Computed values

Formula, Space group, Case, Functional, Remark, Work function [eV], measured
silver (Ag), -, "(0001) thin film, about 7 Å thick, with Au for the outermost Ag", SCAN, -, 5.2, -
orthorhombic Ti3MoN2 (0 1 0) surface, "Imm2, orthorhombic", 4.1 Å film, DFT-PBEsol, -, 3.3, -
monoclinic Ag2Ni3Sn2 (0 0 1) surface, "C2/m, monoclinic", 5.1 Å film, DFT-PBE, -, 4.4, -
WMoC, P3m1, "(11-20) surface, 6.1 Å film", WC, -, 4.0, -
CdZn3S4, Amm2, "(010) surface, 9.3 Å film", DFT (LDA), -, 4.8, -
monoclinic AgAl5 (0 0 1) surface, "P2/m, monoclinic", 6.9 Å film, DFT (LDA), -, 4.2, -
rutile VO2, P42/mnm, "(001) surface, 4.2 Å film", DFT-PBEsol, -, 4.8, VO2 (P21/c): work function 4.81 eV
L12 Fe3Pt (1 1 1) surface, -, 4.2 Å film, DFT-PBEsol, -, 4.9, -
orthorhombic Ni2AlSb (1 0 0) surface, "Pmn2_1, orthorhombic", 3.9 Å film, DFT-PBE, -, 4.4, -
Nb2AsP, Imm2, "(010) surface, 6.8 Å film", DFT-PBE, -, 4.6, -
Zr2Rh, I4/mcm, "(101) surface, 4.2 Å film", r2SCAN+SOC, -, 3.6, -
monoclinic As4P3I3, "Cm, monoclinic", "isolated sheet, 4 layers", DFT (LDA), doubtful, 5.0, -
trigonal NbGeCSi (11-20) surface, "P3m1, trigonal", 7.3 Å film, DFT-PBE, -, 3.7, -
delta-WN, P-6m2, "(11-20) surface, 7.2 Å film", DFT-PBE, -, 4.5, WN (phase not stated): work function 5 eV (capacitor top electrode material)
Co2NiSi6, Immm, "(100) surface, 5.7 Å film", DFT-PBEsol, -, 5.0, -
orthorhombic W2MoSi6 (0 0 1) surface, "C222, orthorhombic", 13.3 Å film, DFT-PBE, -, 4.3, -
SiTe2, -, sheet, optB86b-vdW, -, 5.0, -
cubic palladium diarsenide (PdAs2), "Pa-3, cubic", "(0 0 1) surface, 12.2 Å film", DFT-r2SCAN, -, 5.2, -
trigonal SiAl2 (10-10) surface, "P-3m1, trigonal", 12.3 Å film, PBE+D3, -, 4.4, -
tetragonal HfTaNbC3 (1 1 0) surface, "I4mm, tetragonal", 9.1 Å film, DFT-PBE, -, 3.5, -
Sr2Pb3, P4/mbm, "(100) surface, 16.9 Å film", optB88-vdW, -, 3.3, -
Hf4CN, Cmmm, "(100) surface, 7.5 Å film", DFT-PBEsol, -, 3.7, -
Sn3Ge3H2, -, "sheet, with Br for the outermost H", DFT-r2SCAN, -, 5.6, -
CoNiSi2, P21, "(100) surface, 8.9 Å film", DFT-PBE, -, 4.9, -
tantalum digermanide (TaGe2), -, "(0001) thin film, about 9 Å thick, with As for the outermost Ge", DFT-PBE, -, 4.5, -
rhombohedral RuIr (11-20) surface, "R-3m, rhombohedral", 8.1 Å film, DFT-PBEsol, -, 4.7, -
KNaGe7, P3m1, "(11-20) surface, 6.3 Å film", DFT-r2SCAN, -, 2.6, -
CuNi3Sn2, -, "(001) thin film, about 13 Å thick ({001} on the underlying tetragonal axes)", DFT-PBE, -, 4.4, -
C14 CaMg2 (10-10) surface, -, 10.8 Å film, DFT-PBEsol, -, 3.1, -
NiAs-type NiBi, P63/mmc, "(10-10) surface, 14.2 Å film", DFT-r2SCAN, -, 4.2, -
tetragonal TiAl2 (0 0 1) surface, "I4_1/amd, tetragonal", 12.1 Å film, DFT-PBEsol, -, 4.3, -
orthorhombic PdNiSi2 (0 1 0) surface, "Pmmn, orthorhombic", 6.6 Å film, DFT-r2SCAN, -, 4.9, -